Computed values

PBEsol run on LuZr in No. 8, (010) surface plane, 8.2 Å slab finished: surface formation energy = 1.5 J/m²
PBEsol run on InGa2N3 in No. 186, nitrogen-site oxygen (next to 1 Ga and 3 In), substitution level 1/18 finished: unit-cell parameter a = 3.290 angstrom, unit cell dimension c = 16.33 angstrom, mean dopant-site bond length (CN = 4) = 2.112 angstrom, atomic volume change ΔΩ/Ω_0 = 0.492 %
rev-vdW-DF2 run on TiMoAl6 in No. 12, (010) surface plane, 7.6 Å slab finished: density of electronic states g(E) within roughly 0.2 eV on either side of the Fermi level = 0.646 states/eV per atom
PBEsol run on SrGaAl in No. 187 finished: unit-cell parameter a = 4.367 angstrom, unit cell dimension c = 4.721 angstrom
PBE run on MnP-type platinum monosilicide, (001) surface plane, 15.0 Å slab finished: surface formation energy = 1.4 J/m²
PBE run on zincblende SnGe, (110) surface plane, 11.0 Å thick hydrogen-passivated film finished: E_vac − E_CBM = 4.2 eV
LDA run on LuBi2O4Cl in No. 123, bismuth-site titanium, doped with 25% titanium finished: total magnetization of the cell = 0.988 μB, highest spin moment of any atom = 0.674 μB
PBE+D3(BJ) run on delta-gallium monoselenide in No. 186, gallium-site germanium (site 4 of 4), substitution level 1/24 finished: unit-cell parameter a = 3.788 angstrom, unit cell dimension c = 31.80 angstrom, mean dopant-site bond length (CN = 4) = 2.551 angstrom, atomic volume change ΔΩ/Ω_0 = 0.256 %
PBEsol run on CuPt-ordered InGaSb2 in R3m, Zn substituting for Ga, 1 in 7 finished: calculated E_LUMO − E_HOMO = 0.000 eV
PW91 run on Ge7Si3 in Cm, Sb substituting for Si (next to 3 Ge and 1 Si), 1 in 9 finished: calculated largest energy gap near the Fermi level = 0.331 eV, calculated E_LUMO − E_HOMO = 0.000 eV
PBEsol run on Mg4AsCl5 in No. 157, chlorine-site tellurium (site 2 of 2), substitution level 1/15 finished: unit-cell parameter a = 7.600 angstrom, unit cell dimension c = 5.152 angstrom, mean dopant-site bond length (CN = 3) = 2.744 angstrom, atomic volume change ΔΩ/Ω_0 = 3.524 %
PBEsol run on FeAs4 in No. 15, (001) surface plane, 20.7 Å slab (remark: doubtful) finished: surface formation energy = 0.7 J/m²
MACE-MPA-0 (machine-learned potential) run on HfZrPdPtSi2 in Pmc21 finished: formation energy per atom = -1.1 eV per atom
PBEsol run on YIn2N3 in No. 164, neutral missing yttrium atom, 24 atoms per supercell (remark: doubtful: the moment doesn't fit the electron count, so bands are partly filled on this k-mesh) finished: calculated largest energy gap near the Fermi level = 0.614 eV, calculated E_LUMO − E_HOMO = 0.000 eV
PBEsol run on SrCa5SnGeO2 in No. 38 finished: mean nearest-neighbour (NN) distance of calcium for a coordination number of 2 = 2.368 angstrom
PBE run on Ni2PdSb4 in No. 12, (001) surface plane, 10.6 Å slab (remark: doubtful: it includes the strain energy of another functional's geometry) finished: surface formation energy = 0.4 J/m²
PBE+D3(BJ) run on MoSTe in No. 160, isolated sheet, 1 monolayer finished: mean nearest-neighbor separation = 2.517 angstrom, thickness t measured between outermost atomic centres = 3.389 angstrom, unit-cell parameter a = 3.321 angstrom
PBEsol run on Na4GeO3 in No. 9 finished: average electron effective mass = 1.65 m_e
PBE run on wurtzite aluminum monophosphide in No. 186, (10-10) surface plane, 10.0 Å slab finished: ionization energy = 5.7 eV
PBEsol run on WMo, thin (001)-oriented layer, film thickness ~10 Å, {211}-oriented with respect to the parent cubic axes, Ge in place of the outermost W finished: mean nearest-neighbor separation = 2.656 angstrom, thickness t measured between outermost atomic centres = 8.730 angstrom, nearest-neighbour separation between a substitutional atom and the host film = 2.614 angstrom
PBE run on thortveitite-type cadmium diarsenate in No. 12 finished: formation energy per atom = -1.2 eV per atom
PET-OMat-S (machine-learned potential) run on PbSnS2 in C2/m, (100) surface, 20.6 Å film finished: surface formation energy = 0.2 J/m²
WC run on delta-tungsten mononitride, neutral missing tungsten atom, 36 atoms per supercell finished: density of electronic states g(E) within roughly 0.4 eV on either side of the Fermi level = 0.430 states/eV per atom
PBE run on TiMoN2 in No. 187 finished: calculated E_g = 0.0 eV
r2SCAN run on La2Rh2Cd in P4/mbm, (100) surface, 7.6 Å film finished: density of electronic states g(E) within roughly 0.2 eV on either side of the Fermi level = 0.568 states/eV per atom
PBE run on GeSi4C in P3m1, As substituting for Ge, under -2% of biaxial strain in the (0001) plane (on the ordered crystal's own axes), 1 in 4 (remark: doubtful: it includes the strain energy of another functional's geometry) finished: ΔE_sub = 0.0 eV
PBEsol run on HgS in P63mc, As substituting for S (site 1 of 3), 1 in 18 (remark: doubtful: the moment doesn't fit the electron count, so bands are partly filled on this k-mesh) finished: total magnetization of the cell = 0.512 μB, highest spin moment of any atom = 0.062 μB
HSE06@PBE run on CsBrF in No. 139 finished: calculated E_g = 3.8 eV
PBE run on rocksalt hafnium(III) nitride in No. 225 finished: density of electronic states g(E) within roughly 0.2 eV on either side of the Fermi level = 0.313 states/eV per atom, Fermi-surface average of v_F = 10.66 10⁵ m/s
r2SCAN run on β-quartz germanium(IV) oxide in No. 180 (remark: doubtful: it includes the strain energy of another functional's geometry) finished: formation energy per atom = -1.7 eV per atom [measured: GeO2 (amorphous): formation enthalpy -1.856 eV/atom (298 K)]
PBEsol run on B2 nickel monoaluminide in No. 221, aluminum-site zinc, substitution level 1/16 finished: ΔE_sub = 0.8 eV
PBEsol run on NbP (niobium monophosphide) in No. 187 finished: average volume per atom = 16 Å³ per atom